Simulation summary

With RPBE//rev-vdW-DF2, we obtain for the CF₂C(O)CC(CF₃)O adsorbate on Rh(100) (remark: the same calculation in rev-vdW-DF2 missed its lab check) a formation energy with H₂O(g), CH₄(g), HF(g) and H₂(g) as reference species of 11.51 eV. Calculations on CHOH/Ir(111) with 1.9 EtCp nm⁻² preadsorbed (supercell area of 1.61 nm²) with RPBE//rev-vdW-DF2 (remark: the same calculation in rev-vdW-DF2 missed its lab check on clean surfaces) yield an energy of formation from CH₄(g), H₂O(g) and H₂(g) of 1.78 eV. Calculations on a Si vacancy near the interface of SiO2 on 4H-SiC(1-100) (2.1 Å into the 4H-SiC from interface 2, at a site bonded to 4 C, Fermi level at the VBM of 4H-SiC, against Si) with r2SCAN meta-GGA (remark: one site in one model; not checked against measurements) yield a ΔEf, charge state -1 of 8.57 eV, a ΔEf, charge state -2 of 10.83 eV and a ΔEf, charge state -3 of 13.62 eV. With r²SCAN+rVV10//rev-vdW-DF2, we obtain for CN(ads) on C-precovered Mo(321) with an C areal density of 9.0 × 10^14 cm⁻² (supercell area of 1.11 nm²) (remark: the same calculation in rev-vdW-DF2 missed its lab check on clean surfaces; the surface itself rearranges; the search may have missed a lower arrangement of the layer; may include a further rebuilding of the surface) an energy of formation from CH₄(g), NH₃(g) and H₂(g) of 1.06 eV and a shift in adsorption energy vs. the clean surface (positive if weaker) of 0.60 eV.